Calculated properties

1. LiZnRhF6 (P42nm, #102): HSE06 theoretical minimum direct band gap 4.36 eV, theoretical band gap including spin-orbit coupling 4.24 eV
2. LaBSe3 (Pna21, #33): HSE06 theoretical minimum direct band gap 2.86 eV, theoretical band gap including spin-orbit coupling 2.74 eV
3. MnV4S8 (P63/mmc, #194): HSE06 theoretical minimum direct band gap 0.88 eV
4. KNaCdTe2 (I-4m2, #119): HSE06 theoretical minimum direct band gap 1.78 eV, theoretical band gap including spin-orbit coupling 1.61 eV, theoretical minimum vertical band gap in the presence of SOC 1.61 eV
5. lithium diarsenate (Li4As2O7) (P-1, #2): HSE06 theoretical minimum direct band gap 6.04 eV, theoretical band gap including spin-orbit coupling 6.00 eV
6. lead bismuth niobate (PbBi2Nb2O9) (I4/mmm, #139): HSE06 theoretical minimum direct band gap 3.51 eV, theoretical band gap including spin-orbit coupling 2.36 eV, theoretical minimum vertical band gap in the presence of SOC 3.54 eV [expt.: PbBi2Nb2O9 (Aurivillius, Cmc21): band gap 2.88 eV (undoped, single-phase)]
7. AgInF4 (P21/c, #14): HSE06 theoretical minimum direct band gap 2.66 eV, theoretical band gap including spin-orbit coupling 2.61 eV
8. (PCl4)(Cl3) (P-421m, #113): HSE06 theoretical minimum direct band gap 3.92 eV, theoretical band gap including spin-orbit coupling 3.84 eV